{"formula": "polar orthorhombic (Pca21) ZrO2 with Sc on 12.5% of the cation sites and F on 6.25% of the anion sites", "case": "stress-free, one quasi-random Zr28Sc4O60F4 cell, single domain, axis 1 the long one and 3 along the polarization as counted from fluorite", "xc": "DFT (PBEsol)", "remark": "not checked against measurements", "33 component of the piezoelectric strain tensor d [pm/V]": -1.8, "31 component of the piezoelectric strain tensor d [pm/V]": -2.3, "32 component of the piezoelectric strain tensor d [pm/V]": -3.0, "15 component of the piezoelectric strain tensor d [pm/V]": -3.6, "24 component of the piezoelectric strain tensor d [pm/V]": 8.1, "d33,f of a substrate-clamped film along the c axis [pm/V]": -3.50}
{"formula": "the gas-phase ion-pair formation e⁻ + MoO2ClBr → MoO2Cl⁺ + Br⁻ + e⁻", "xc": "r2SCAN-D4//ωB97X-D3(BJ)", "remark": "not checked against measurements", "reaction threshold energy from thermochemistry at 0 K [eV]": 9.68}
{"formula": "gas-phase dissociation AlCl2(NHMe)⁺ → AlCl(NHMe)⁺ + Cl", "xc": "ωB97M-V//ωB97X-D3(BJ)", "remark": "not checked against measurements", "energy change on dissociation at 0 K [eV]": 3.28}
{"formula": "EtI adsorbed on bare W(110)", "case": "coverage 0.88 per nm², reacted: split into C2H5 (on W) and I (on W), 1 I-C bond opened", "xc": "r2SCAN+rVV10", "remark": "this method missed its lab check; other products may be lower", "reactive chemisorption energy, gas-phase reference (negative = exothermic) [eV]": -3.69}